Calculated properties

At the ωB97X-D3(BJ) level, gaseous GeCl(NH2)3 (name: triaminochlorogermane) shows a Ge-Cl distance of 2.179 Å, a Ge-N distance (center to ligand) of 1.815 Å, a Cl-Ge-N angle of 109 degrees and a N-Ge-N angle of 110 degrees.